Calculated properties

At the r2SCAN level, Al substituting for Ge (site 1 of 6) in SnGe6Si (R3m) (1 in 24) shows an a of 4.076 angstrom, a cell parameter along the c axis of 40.07 angstrom, a mean distance between the dopant and its 4 nearest neighbours of 2.458 angstrom and a relative variation of the volume per atom of 0.210 %.

According to TM, neutral interstitial Ga (Gaᵢ) in LaYNi₄Ga₂ (P6̄m2) (32-site supercell, all Δμ = 0 relative to the elemental phases) (remark: doubtful: it includes the strain energy of another functional's geometry) has a formation enthalpy of -0.06 eV.

According to rVV10, a Zn atom occupying a Hg lattice site (Zn_Hg) in HgCN₂ (P2₁/c) (1 out of 8) has a calculated widest band gap in the vicinity of the Fermi level of 1.688 eV and a calculated E_gap (HOMO-LUMO) of 1.688 eV.

At the BLYP level, neutral In on the Ir site (In_Ir) in Ti₂Ir₂In (P4/mbm) (supercell size: 40 atoms) shows a mean density of states in a window of roughly ±0.4 eV centred on E_F of 0.616 states/eV per atom.

At the r2SCAN level, Se substituting for O (site 2 of 2) in KSrNb2O6 (Cmmm) (1 in 18) shows a mean density of states in a window of roughly ±0.4 eV centred on E_F of 0.196 states/eV per atom.

According to r2SCAN, a neutral Ru-on-Mn antisite in MnRu2As (Fm-3m) (32-atom cell, from the pure elements) has a formation enthalpy of 1.92 eV.

According to MACE-MPA-0 (machine-learned potential), VCr₅ (Cmmm) has an arithmetic mean of the Voigt and Reuss shear moduli of 117.8 GPa, a Young's modulus (Voigt–Reuss–Hill average) of 303.0 GPa, a Poisson's ratio from the Hill-averaged bulk and shear moduli of 0.286, an aggregate compressional wave velocity V_P of 7.419 km s⁻¹, a polycrystalline transverse sound velocity of 4.061 km s⁻¹ and a Debye temperature from elastic wave velocities of 588.1 K.

According to r2SCAN, Pd₃Au₂Al (Cmmm) has a mean density of states in a window of roughly ±0.4 eV centred on E_F of 0.276 states/eV per atom.

At the rev-vdW-DF2 level, a (1 0 0)-oriented surface of Y₄AsTe₃ (I4/mmm) (thickness t = 15.0 Å) shows a mean density of states in a window of roughly ±0.2 eV centred on E_F of 0.471 states/eV per atom.

At the PBEsol level, a Zr atom occupying a Mo lattice site (Zr_Mo) (site 1 of 2) in MoN (P6₃/mmc) (1 out of 36) (remark: doubtful) shows a ΔE_sub of -2.20 eV.

According to HSE06, MoRu6Al5 (Immm) has a mean density of states in a window of roughly ±0.4 eV centred on E_F of 0.307 states/eV per atom.

At the PBEsol level, Co₃NiCu₃ (I4mm) shows an a of 2.480 angstrom, a cell parameter along the c axis of 24.57 angstrom, a theoretical density of 9.368 g/cc, a nearest-neighbor distance averaged over all atoms of 2.430 angstrom and a closest atom–atom distance of 2.378 angstrom.